Computed values

With r2SCAN+rVV10 with PBEsol's Born charges and ε∞, we obtain for (P, N) co-doped rutile TiO2 with 1 P replacing Ti and 1 N replacing O in 16 formula units (Cm symmetry, lowest in energy of the configurations tested, zero-stress cell, axes as in ideal rutile (a ≤ b), single domain at constant strain and 0 K) (remark: this method missed its lab check; the rutile cell is partly reconstructed; the rutile cell can't hold a distortion that may lower it; the cell is polar, so this may be a frozen ferroelectric's response; undoped rutile TiO2 comes out much too soft) a large-signal εr (E ∥ c, ±1 MV/cm) of 139, a ΔPc at 1 MV/cm of 12.18 μC/cm² and a stored energy density ∫E dP from 0 to 1 MV/cm along c of 5.89 J/cm³.
Calculations on perovskite-type BaZrO3 co-doped on the Zr sublattice with 1 Al and 1 Nb per 8 formula units (lowest arrangement found, stress-free, space group Pm-3m, pseudocubic axes a ≤ b ≤ c, single domain at 0 K and fixed strain) with r2SCAN+rVV10 with PBEsol's Born charges and ε∞ (remark: not checked against measurements) yield a large-signal εr (E ∥ c, ±1 MV/cm) of 61.0, a ΔPc at 1 MV/cm of 5.32 μC/cm² and a stored energy density ∫E dP from 0 to 1 MV/cm along c of 2.52 J/cm³.
With DFT (LDA), we obtain for perovskite BaZrO3 with 1 In for Zr and 1 F for O in 8 formula units (lowest arrangement found, stress-free, space group Pm, pseudocubic axes a ≤ b ≤ c, single domain at 0 K and fixed strain) (remark: not checked against measurements; the cell is polar, so this may be a frozen ferroelectric's response) a dielectric constant along b between fields of ±1 MV/cm of 44.9, an induced polarisation along the b axis at 1 MV/cm, in the stiffer sense of 3.89 μC/cm², a charged energy density for a b-axis field of 1 MV/cm with the dielectrically stiffer polarity of 1.94 J/cm³, a b-axis polarisation at 1 MV/cm relative to zero field (softer sense) of 3.90 μC/cm² and an energy-storage density W at E = 1 MV/cm (E ∥ b, softer polarity) of 1.91 J/cm³.
With r2SCAN+rVV10 with PBEsol's Born charges and ε∞, we obtain for a (111) superlattice of perovskite BaTiO3 and BaZrO3 (1 and 1 cation planes in turn, stress-free, space group Fm-3m, pseudocubic axes a ≤ b ≤ c, single domain at 0 K and fixed strain) (remark: this method missed its lab check) an effective dielectric permittivity across the layers for a field swing of ±1 MV/cm of 93.5, an out-of-plane polarisation induced by a field of 1 MV/cm of 8.19 μC/cm² and a stored energy density at an out-of-plane field of 1 MV/cm of 3.95 J/cm³.
With DFT-PBEsol, we obtain for Ruddlesden-Popper-type Ba4Zr3O10 ((001) film at 0% biaxial strain, space group Cmce, the ideal Ruddlesden-Popper cell's axes a ≤ b, single domain at 0 K and fixed strain) (remark: not checked against measurements; its symmetry isn't settled) a secant permittivity along the film normal between ±1 MV/cm of 30.2, a P(1 MV/cm) − P(0) along the film normal of 2.59 μC/cm² and a capacitive energy density at 1 MV/cm (E ⊥ film plane) of 1.29 J/cm³.
With DFT (LDA), we obtain for an anatase-phase TiO2/SiO2 superlattice with (001) interfaces (2/1 period, free-standing, C2/c, ideal anatase parent axes, a ≤ b, one domain at 0 K, constant strain) (remark: the same calculation in r2SCAN+rVV10 missed its lab check) an effective dielectric permittivity across the layers for a field swing of ±1 MV/cm of 12.8, an out-of-plane polarisation induced by a field of 1 MV/cm of 1.04 μC/cm² and a stored energy density at an out-of-plane field of 1 MV/cm of 0.52 J/cm³.
With DFT-PBEsol, we obtain for perovskite SrZrO3 with 1 Zn for Zr and 2 La for Sr in 8 formula units (lowest arrangement found, stress-free, space group P1, pseudocubic axes a ≤ b ≤ c, single domain at 0 K and fixed strain) (remark: not checked against measurements; the cell is polar, so this may be a frozen ferroelectric's response) a relative permittivity εr in the a direction from the D–E chord between ±1 MV/cm of 35.7, a polarization change ΔP along a under an applied field of 1 MV/cm of 3.07 μC/cm² and an energy-storage density W at E = 1 MV/cm (E ∥ a) of 1.53 J/cm³.
Calculations on Sr5Ti4O13 in the Ruddlesden-Popper structure with potassium on strontium sites and tantalum on titanium sites (2 K and 2 Ta in 2 formula units) (lowest-energy configuration located, stress-free, space-group symmetry C2, ideal Ruddlesden-Popper axes with a ≤ b, clamped single domain at 0 K) with DFT (LDA) (remark: the same calculation in r2SCAN+rVV10 missed its lab check; the cell is polar, so this may be a frozen ferroelectric's response) yield a dielectric constant along b between fields of ±1 MV/cm of 111, an induced dielectric polarization P_ind (E ∥ b, 1 MV/cm) of 9.75 μC/cm² and an energy storage density at 1 MV/cm along b of 4.25 J/cm³.